DFT results

When the elementary step H2O* → OH* + H* on Ru(0001) precovered with 1.9 cyclopentadienyl groups per nm² (cell cross-section 1.59 nm^2) is calculated with harmonic transition-state theory on RPBE//rev-vdW-DF2, the log10(k_1/s⁻¹), forward step, T = 200 °C is 6.6, the log10(k_1/s⁻¹), forward step, T = 300 °C is 7.6, the log10(k_1/s⁻¹), forward step, T = 400 °C is 8.3 and the log₁₀(k_−1/s⁻¹), reverse step, per site with θ = 1 for each reacting adsorbate, T = 300 °C is 4.4.
We ran harmonic transition-state theory on RPBE//rev-vdW-DF2 on the reaction CH3O* → HCHO* + H* on Rh(100) and found that its log10(k_1/s⁻¹), forward step, T = 200 °C is 6.8, its log10(k_1/s⁻¹), forward step, T = 300 °C is 7.8, its log10(k_1/s⁻¹), forward step, T = 400 °C is 8.5 and its log₁₀(k_−1/s⁻¹), reverse step, per site with θ = 1 for each reacting adsorbate, T = 300 °C is 6.1.
We ran harmonic transition-state theory on optB88-vdW//rev-vdW-DF2 on the reaction CH3OH* → CH2OH* + H* on Ir(211) precovered with 1.6 (EtCp) per nm² (1.82 nm² cell) (remark: the same calculation in rev-vdW-DF2 missed its lab check on clean surfaces' barriers; the barrier may be too high, as the path starts above the reactants' lowest state) and found that its log10(k_1/s⁻¹), forward step, T = 200 °C is 7.8, its log10(k_1/s⁻¹), forward step, T = 300 °C is 8.7, its log10(k_1/s⁻¹), forward step, T = 400 °C is 9.3 and its log₁₀(k_−1/s⁻¹), reverse step, per site with θ = 1 for each reacting adsorbate, T = 300 °C is 2.9.